Simulation summary

[PET-OMat-S (machine-learned potential)] ZnSn₂ (Fm-3m): lowest optical-branch frequency at the BZ center (negative for an imaginary mode) = 64.62 cm^-1
[PET-MAD-S 1.6 (machine-learned potential)] NaSrSb (F-43m): formation energy from the elements = -1.0 eV atom⁻¹
[r²SCAN] In6P5As (C222): electron band mass = 0.06 m_0
[r²SCAN+SOC] Sc₂Si (Cmcm), cell parameters taken from Y₂Si: density of states within about 0.2 eV of the Fermi energy = 0.641 states/eV per atom
[SevenNet-l3i5 (machine-learned potential)] Y₂Ni₆B (Fm-3m): lowest optical-branch frequency at the BZ center (negative for an imaginary mode) = 69.73 cm^-1
[GGA-PBEsol] LaPdSn2Si (I4mm) (remark: without LO-TO splitting): ω_max(Γ) = 360 cm^-1
[r²SCAN+D3(BJ)-ATM] MgP₂O₆ (P-31m): volume = 9 Å³/atom
[HSE] TlCu2InCl6 (R-3), at 4 GPa: computed minimum vertical band gap = 3.468 eV